DFT results

[SevenNet-l3i5 (machine-learned potential)] NbO6Sr2Ti (space group P4/mmm): bulk modulus = 163 GPa
[MACE-MPA-0 (machine-learned potential)] GaInS3 (space group R3c): bulk modulus = 59 GPa
[GFN1-xTB (tight binding)] Al7As6P (space group R3): bulk modulus = 68 GPa
[rev-vdW-DF2] tungstenite (tungsten disulphide) (space group P6_3/mmc): bulk modulus = 58 GPa; vs measured: bulk modulus = 61 GPa
[rVV10] MoS2TaTe2 (space group P3m1): bulk modulus = 48 GPa
[PET-OMAD-S (machine-learned potential)] C3Hf2Ti (space group Immm): bulk modulus = 230 GPa
[PET-OMat-S (machine-learned potential)] Ru3Si2 (space group P-6m2): bulk modulus = 218 GPa
[MACE-MPA-0 (machine-learned potential)] O8SiSnW2 (space group Imm2): bulk modulus = 204 GPa
[PET-OMat-S (machine-learned potential)] Ag2Mg3Te4 (space group P-43m): bulk modulus = 38 GPa
[DFT (LDA)] BAlAsSb (space group Pmm2): bulk modulus = 84 GPa
[MACE-MPA-0 (machine-learned potential)] hexagonal GaInO3 (space group P6_3/mmc): bulk modulus = 160 GPa
[PET-MAD-S 1.6 (machine-learned potential)] ordered Si0.5Sn0.5 (space group P3m1): bulk modulus = 57 GPa